{"formula": "amorphous ternary oxide containing indium and zinc in a mole ratio of 2 to 1", "case": "O atom (bonded to 3 In and 1 Zn; to 2 In and 1 Zn without the defect; 2.87 Å from the defect) at an O vacancy (charge +2; the missing O was bonded to 3 In and 1 Zn; nearest metals Zn at 1.9 Å, In at 2.1 Å, In at 2.4 Å, In at 2.9 Å and In at 3.3 Å)", "xc": "r²SCAN", "remark": "such values missed their lab check; a learned potential made the glass; includes a lasting rearrangement of the glass; the sign means little, as η is near 1", "¹⁷O quadrupolar coupling constant C_Q [MHz]": -2.02, "electric-field-gradient (EFG) asymmetry η": 0.99}
{"formula": "capture of a free electron by vapor-phase Ir(SiH3)(CO)4 with dissociation to Ir(CO)4⁻ + SiH3", "xc": "PBE0-D3(BJ)//ωB97X-D3(BJ)", "remark": "not checked against measurements", "thermodynamic threshold (T = 0 K) [eV]": -0.09}
{"formula": "second intermediate in the aqueous cleavage of the Mo-O bond of MoO2(OH)-OMoO2OH (a cluster model of MoO3) by H2O2 (keeping its O-O bond)", "case": "3 further explicit waters, etchant at 1 mol/L, a path on which the metal first binds the new group; at this point: with the bond whole and a new group other than water on the metal", "xc": "ωB97M-V/SMD//B3LYP-D4", "Wiberg bond index of the Mo–O bond to the leaving group": 0.72, "IAO-derived charge of the molybdenum center [e]": 1.91, "leaving O atom charge (IAO) [e]": -0.84}
{"formula": "NiAl(110) (clean surface)", "case": "O atom (in OH; bonded to H, and to Al and Ni of the surface; donating an H bond to O) of reacted acetic acid (split into C2H3O (on Al and Ni) and OH (on Al and Ni)), surface coverage 1.08 nm⁻²", "xc": "r²SCAN ΔSCF on r²SCAN+rVV10 geometries", "remark": "not checked against measurements; other products may be lower", "O 1s core-electron binding energy shift (ΔCEBE) from the O with bonded neighbours H and C in AcOH vapour, once the pre-adsorption work function is added to the surface value [eV]": -4.01, "initial-state part of the O 1s shift (relative to O bonded to H and C in gaseous AcOH, after adding the adsorbate-free surface's work function) [eV]": -0.41, "final-state (screening) part of the O 1s shift (relative to O bonded to H and C in gaseous AcOH, after adding the adsorbate-free surface's work function) [eV]": -3.60}
{"formula": "Mg at the coincidence interface of Mo(110) with Ti-terminated TiN(111)", "case": "one solute atom per 0.98 nm², matched at 14:13 surface cells, rotated by 0.8°, TiN strained by 0.2% and -2.7%", "xc": "RPBE", "remark": "the same calculation in r2SCAN missed its lab check; an idealized interface, with no sites tried inside the TiN", "Δ(2γ_int) per solute atom in the Rice-Wang model, solute on the Mo fracture surface (negative = embrittling) [eV]": -1.13}
{"formula": "O vacancy with 2 neighboring O replaced by 2 N, near the a-HfO2/a-In2O3 interface", "case": "within non-crystalline HfO2, 5.4 Å from interface no. 1", "xc": "HISS", "remark": "one site in one model; one charge is only metastable; a nearby site is lower; a lower state of another sort isn't counted; includes a wider rearrangement of the stack; the same calculation in HSE06 missed its lab check", "(+3/+2) charge transition level above the a-In2O3 VBM [eV]": 3.16, "(+2/+1) charge transition level above the a-In2O3 VBM [eV]": 4.80, "(+2/0) charge transition level above the a-In2O3 VBM [eV]": 3.33}
{"formula": "CuAu-I ordered InGaAs2", "sg": "P-4m2", "case": "Ir on Ga's site, net spin 0 μB at charge +2 and 1 μB at charge +1", "xc": "DD-r²SCAN", "remark": "such values missed their lab check", "structural relaxation energy of the q = +2 state from the atomic positions of the q = +1 state [eV]": 0.14, "Huang–Rhys S of the final charge state +2 after a vertical transition at the geometry of charge state +1": 11, "effective harmonic phonon energy of the q = +2 potential energy curve in the +2/+1 configuration coordinate diagram [meV]": 11, "structural relaxation energy of the q = +1 state from the atomic positions of the q = +2 state [eV]": 0.14, "Huang–Rhys S of the final charge state +1 after a vertical transition at the geometry of charge state +2": 11, "effective harmonic phonon energy of the q = +1 potential energy curve in the +2/+1 configuration coordinate diagram [meV]": 12}
{"formula": "an isolated pair of neutral As and Zr atoms", "case": "lowest electronic state found, spin-unrestricted", "xc": "scalar-relativistic ωB97M-V", "remark": "unlike r2SCAN's", "2M_S at R = 1.5 Å": 1, "2M_S at R = 1.6 Å": 1}
{"formula": "gaseous Ta(NtBu)(NEt2)3⁺", "case": "doublet, cation of: (tert-butylimido)tris(diethylamido)tantalum (TBTDET)", "xc": "ωB97X-D3(BJ)", "Ta Hirshfeld charge [e]": 0.67, "Hirshfeld partial charge of the tert-butylimido (NtBu) ligand [e]": -0.14, "least positive Hirshfeld charge on one diethylamido ligand [e]": 0.01, "most positive Hirshfeld charge on one diethylamido ligand [e]": 0.41, "Hirshfeld spin population ρ_spin(Ta)": -0.05, "Hirshfeld spin population summed over the atoms of the tert-butylimido (NtBu) ligand": 0.16}
{"formula": "a regular O atom near the interface of amorphous HfO2 on amorphous InGaZn4O7", "case": "0.9 Å into the amorphous InGaZn4O7 from interface 2, total charge +1, reaction: O-H → H on another O, sought towards the channel's middle", "xc": "HSE06 + transition-state theory with a kT/h prefactor", "remark": "one path at one site in one model; not checked against measurements", "common logarithm of the forward rate coefficient in s⁻¹, with zero-point correction, at 125 °C": 10.9, "common logarithm of the forward rate coefficient in s⁻¹, with zero-point correction, at 400 °C": 11.9, "log10 kr (s⁻¹, ZPE-corrected, T = 125 °C)": 8.2, "log10 kr (s⁻¹, ZPE-corrected, T = 400 °C)": 10.4}
{"formula": "L12 ScAl3", "case": "silver dopant on an aluminum site", "xc": "PBEsol", "remark": "not checked against measurements", "defect relaxation volume [Å³]": 1.7, "biaxial strain coefficient of the defect formation energy ((001) plane, tensile positive), lowest value over all orientations [meV/%]": -32, "maximum dE_f/dε over defect orientations for biaxial tensile strain in the (001) plane [meV/%]": -7, "minimum ∂E_form/∂ε over orientations, uniaxial tension along [100] with lateral relaxation [meV/%]": -13, "strain derivative of the defect formation energy for uniaxial stress along [100] (tensile strain positive), maximum over defect orientations [meV/%]": 8}
{"formula": "bare W(110)", "case": "MoCl5 adsorbed on a full inhibitor layer of isopropanol (bound by iPrOH → C3H7O* + ½ H2; 4.0 per nm²), less one molecule per cell,, 1.48 nm² cell", "xc": "r²SCAN+rVV10", "remark": "not checked against measurements", "molecular adsorption energy (negative if bound) [eV]": -5.28}
{"formula": "*Hf(NH3) → *Hf(NH2) + *H on the Hf/N-terminated HfN(100) facet", "xc": "RPBE//rev-vdW-DF2", "remark": "the program warned about an electronic state; the barrier may be too low, as DFT didn't follow the whole path", "activation barrier relative to the adsorbed reactant [eV]": 0.36}
{"formula": "the gas-phase dissociative electron attachment e⁻ + HfO2 → HfO + O⁻", "xc": "PBE0-D3(BJ)//ωB97X-D3(BJ)", "remark": "not checked against measurements", "thermodynamic threshold (T = 0 K) [eV]": 4.08}
{"formula": "amorphous InGaZnO4 of low density (5.53 g/cm³)", "case": "O atom (bonded to 2 In and 1 Zn; 3.81 Å from the defect) at an O vacancy holding one H (charge -1; as H on metal; the missing O was bonded to 2 In, 1 Ga and 1 Zn; nearest metals Zn at 1.6 Å, In at 2.0 Å, In at 2.7 Å, Ga at 3.3 Å and Zn at 3.4 Å)", "xc": "HSE06 on r²SCAN geometries", "remark": "such values missed their lab check; a learned potential made the glass; metals trap two of the electrons, and in HSE06 such forms are almost never as stable as charge +1; includes a lasting rearrangement of the glass", "¹⁷O quadrupolar coupling constant C_Q [MHz]": 4.62}
{"formula": "H2 adsorbed on Si-terminated C54-TiSi2(111) precovered with 8.8 Si per nm²", "case": "1.36 nm² cell", "xc": "optB88-vdW//rev-vdW-DF2", "remark": "the same calculation in rev-vdW-DF2 missed its lab check on clean surfaces", "adsorption energy ΔE_ads (exothermic negative) [eV]": -0.07, "shift in adsorption energy vs. the clean surface (positive if weaker) [eV]": -0.01}